Computed values

- HfZnAl (Imma, orthorhombic): PBEsol mass density 9.21 g/cm³, energy relative to competing phases -9 meV/atom, electronic DOS g(E_F) 0.68 per eV per atom
- La₁₀Sn₃Bi₃ (P-62m, hexagonal): r²SCAN+rVV10 mass density 7.20 g/cm³, energy relative to competing phases 6 meV/atom, cohesive energy per atom 4.70 eV atom⁻¹, electronic DOS g(E_F) 0.61 per eV per atom
- RbMgPO₄ (Pnma, orthorhombic): r2SCAN mass density 2.95 g/cm³, energy relative to competing phases 13 meV/atom, cohesive energy per atom 5.16 eV atom⁻¹
- MgGaH₅ (Pnma, orthorhombic): r2SCAN mass density 1.96 g/cm³, energy relative to competing phases 57 meV/atom, cohesive energy per atom 2.38 eV atom⁻¹